formula & space group & functional & E$_{f}$ [eV atom⁻¹] \\
\hline
ReWSSe$_{3}$ & Pmn2$_{1}$, No. 31 & r2SCAN+D3(BJ) & -0.45 \\